Simulation summary

Ga2InP2Sb (Imm2), (010) surface, 8.2 Å slab by r²SCAN+rVV10 => ionization potential 4.50 eV
CdLiRbS2 (C2/m), (010) surface, 8.4 Å slab by PBEsol => ionization potential 4.64 eV
KNa2P, (110) film, about 8 Å thick (on the ordered crystal's own axes), with Li for the outermost Na by PBEsol+D3(BJ) => ionization potential 3.23 eV
At2Br, sheet by r2SCAN => ionization potential 6.15 eV
thorium nitride iodide, Br on the I site in a sheet, dopant: Br, 12.5% by HISS+SOC => ionization potential 6.73 eV
Ag2Ga2SSe3 (C2), (100) surface, 5.4 Å film by rev-vdW-DF2 => ionization potential 5.90 eV
Al2Ga3Sb5 (C2), (100) surface, 9.7 Å slab by SOGGA => ionization potential 4.72 eV
TiHf2O6 (P42/mnm), (001) surface, 14.0 Å slab by HLE17 => ionization potential 5.98 eV
Pb3Sn2SeTe4 (I4/mmm), (110) surface, 9.5 Å film by HSE06 => ionization potential 4.47 eV
Zn3Mg2Se4Te (R3m), (11-20) surface, 8.2 Å slab by HSE06 => ionization potential 6.33 eV
Mn2MgO8 (P-3m1), sheet, 1L by HSE06+D3 => ionization potential 9.44 eV
B2PSb (R3m), (11-20) surface, 6.9 Å slab by LDA => ionization potential 5.29 eV
BaCaCdSb2 (Cmc21), (100) surface, 9.4 Å film by r²SCAN+D3(BJ)-ATM => ionization potential 3.88 eV
sodium hexachloropalladate(IV) (R-3), sheet, N = 3 layers by HSE06+D3 => ionization potential 8.73 eV
W2Se3Te, sheet by r2SCAN (remark: doubtful) => ionization potential 5.28 eV
Sr2MgS3 (P-3m1), (10-10) surface, 3.5 Å film by TASK => ionization potential 3.54 eV
K2CdCl4 (C2/m), (100) surface, 22.9 Å film by HSE06 => ionization potential 6.97 eV
AlGa4As5 (Cm), (010) surface, 4.0 Å slab by r2SCAN => ionization potential 5.56 eV
SnPbSe2 (R3m), sheet, 1L by HISS (remark: doubtful) => ionization potential 6.35 eV
InCa3N3 (P63/m), (0001) surface, 5.0 Å slab by LDA => ionization potential 4.38 eV
SnCs2BrI3 (Immm), (100) surface, 8.6 Å slab by HISS => ionization potential 5.08 eV
ScRbGeBr6 (P312), (11-20) surface, 14.0 Å slab by LDA => ionization potential 6.66 eV
ScSiTe3 (P-31m), sheet, 1L by rev-vdW-DF2 => ionization potential 5.47 eV
zirconium germanate (P21/c), (010) surface, 4.7 Å slab by HSE06 => ionization potential 8.61 eV